r2SCAN meta-GGA gives substitutional C at the O site with added H near the interface between amorphous Al2O3 and bixbyite In2O3(001) (in the amorphous Al2O3, 0.4 Å away from interface 1) (remark: one site in one model; the defect moves or rebonds away from this site; the passivant doesn't stay bonded at the defect; a nearby site is lower; a lower state of another sort isn't counted; includes a wider rearrangement of the stack; an unsure charge correction; its depth differs with its charge; not checked against measurements) a binding energy (positive if bound) relative to interstitial H 7.3 Å into the bixbyite In2O3 (Fermi level at the VBM of bixbyite In2O3) of 0.16 eV.